First-principles data

LaPd2Ga3 (space group P6/mmm), -1.2% biaxial strain in the (10-10) plane / CHGNet 0.3.0 (machine-learned potential) / strain energy per atom: 0.509 meV atom⁻¹ / mean biaxial stress (tension positive): -0.414 GPa
orthorhombic Mg2ScNbO6 (space group Pmm2, no. 25) / DFT-PBEsol / mass density: 3.477 g/cm³ / average nearest-neighbor distance: 1.914 angstrom / lattice parameter a: 3.704 angstrom / unit-cell edge length b: 7.609 angstrom / c-axis length: 4.787 angstrom / average nearest-neighbor distance at the 6-coordinate Mg site: 2.296 angstrom
CsSb2Se4 (space group P-1) / DFT-PBEsol / CBM effective mass: 0.53 m_e
rhombohedral Zn2HfSnO6 (space group R3, no. 146), at 4 GPa / GLLB-SC / CBM effective mass: 0.35 m_e